DFT results

Compound	Case	Functional	Remark	Result
β-Si3N4(0001) with 6.0 NH2 and 6.0 NH per nm²	reaction N-SiH2(NHtBu)* + NH2 → N-SiH2(NH2)* + NHtBu (ligand's substitution by a radical; following N-H* + SiH2(NHtBu)2 → N-SiH2(NHtBu)* + tBuNH2; the grafted Si is bonded to one NH of the surface), 1.50 nm² cell	transition-state theory on r²SCAN+rVV10	not checked against measurements; a barrierless path may exist	common logarithm of the rate constant in s⁻¹ for going from the path's initial state over the barrier at 300 °C 11.6; common logarithm of the rate constant in s⁻¹ for going from the path's initial state over the barrier at 400 °C 11.6
α-cristobalite SiO2(101) with 4.9 single silanols per nm²	reaction O-AlEt2* + O3 → O-AlEt(CH2CH2-OOOH)* (oxidant's insertion; following O-H* + AlEt3 → O-AlEt2* + C2H6; the grafted Al is bonded to one O and one OH of the surface), 1.63 nm² cell	transition-state theory on RPBE//r²SCAN+rVV10	not checked against measurements; a higher saddle may lie on the way; a lower path may exist; a spin crossing wasn't calculated; a structure isn't fully relaxed; an electron probably moves on adsorption; its electronic state is in doubt; one determinant describes ozone poorly; the surface has already gained unpaired spins	log k (base 10, s⁻¹) referenced to the adsorbed state, T = 100 °C 4.2; log k (base 10, s⁻¹) referenced to the adsorbed state, T = 200 °C 5.7; log k (base 10, s⁻¹) referenced to the adsorbed state, T = 300 °C 6.7; log k (base 10, s⁻¹) referenced to the adsorbed state, T = 400 °C 7.4
2×1-reconstructed Si(100) surface with each dimer atom capped by a single hydrogen atom	reaction Si-H* + Al(NMe2)3 → Si-Al(NMe2)2* + HNMe2 (ligand exchange on a hydrogen-ended surface), 1.18 nm² cell	transition-state theory on HSE06-D3(BJ)//r²SCAN+rVV10	not checked against measurements	decadic logarithm of the unimolecular rate constant (s⁻¹) for reaction of the adsorbed complex at 100 °C 3.5; decadic logarithm of the unimolecular rate constant (s⁻¹) for reaction of the adsorbed complex at 200 °C 5.5; decadic logarithm of the unimolecular rate constant (s⁻¹) for reaction of the adsorbed complex at 300 °C 6.8; decadic logarithm of the unimolecular rate constant (s⁻¹) for reaction of the adsorbed complex at 400 °C 7.7
hydroxylated α-Al$_2$O$_3$(0001) surface with 5.1 nm⁻² terminal and 5.1 nm⁻² bridging OH	reaction O-H* + Si2Cl6 → O-Si(SiCl3)Cl2* + HCl (first ligand exchange; SiCl3 = trichlorosilyl), 1.37 nm² cell	transition-state theory on rev-vdW-DF2//r²SCAN+rVV10	r2SCAN+rVV10 missed its lab check on barriers; a higher saddle may lie on the way	decadic logarithm of the unimolecular rate constant (s⁻¹) for reaction of the adsorbed complex at 300 °C 10.5; decadic logarithm of the unimolecular rate constant (s⁻¹) for reaction of the adsorbed complex at 400 °C 10.7
Ge(111), with one H on each top Ge atom	etch step (*Ge)Ge(OH)3 + H2O(g) + NH3(g) → *GeH + Ge(OH)4(g) + NH3(g) (H2O breaking the last Ge-Ge back bond, with NH3 as the proton's relay; once the site has reacted with 2 H2O), 1.25 nm² cell	transition-state theory on HSE06-D3(BJ)//r²SCAN+rVV10 with a ωB97M-V cluster correction	r2SCAN+rVV10 missed its lab check on barriers	decadic logarithm of the barrier-crossing rate constant in s⁻¹ from the adsorbed state at 25 °C -7.5; decadic logarithm of the barrier-crossing rate constant in s⁻¹ from the adsorbed state at 250 °C 0.6; decadic logarithm of the barrier-crossing rate constant in s⁻¹ from the adsorbed state at 600 °C 4.8
OH-terminated anatase TiO$_2$(001) with 4.7 terminal OH groups per nm²	reaction O-Ti(OEt)3* + H2O → O-Ti(OH)(OEt)2* + EtOH (co-reactant's ligand exchange; following O-H* + Ti(OEt)4 → O-Ti(OEt)3* + EtOH; the grafted Ti is bonded to one O and one OH of the surface), 1.28 nm² cell	transition-state theory on r²SCAN+rVV10	this method missed its lab check on barriers; the products lie above the transition state	log k (base 10, s⁻¹) referenced to the adsorbed state, T = 300 °C 7.7; log k (base 10, s⁻¹) referenced to the adsorbed state, T = 400 °C 8.6
Si$_{0.5}$Ge$_{0.5}$(100)-(2×1):H surface (one H per dimer atom)	reaction Si-H* + SiCl4 → Si-SiCl3* + HCl (ligand exchange on a hydrogen-ended surface), 1.22 nm² cell	transition-state theory on r²SCAN+rVV10	not checked against measurements; one random arrangement of the alloy	log k (base 10, s⁻¹) referenced to the adsorbed state, T = 300 °C -3.9; log k (base 10, s⁻¹) referenced to the adsorbed state, T = 400 °C -1.4
H-terminated InN(0001)	reaction H* + H* → H2(g) (recombinative desorption) at two neighbouring top atoms (In-H and In-H), H on three top atoms in four, 1.30 nm² cell	transition-state theory on r²SCAN+rVV10	this method missed its lab check on barriers	log10 of the rate constant in s⁻¹ at 400 °C 4.1; log10 of the rate constant in s⁻¹ at 550 °C 5.7; log10 of the rate constant in s⁻¹ at 700 °C 6.9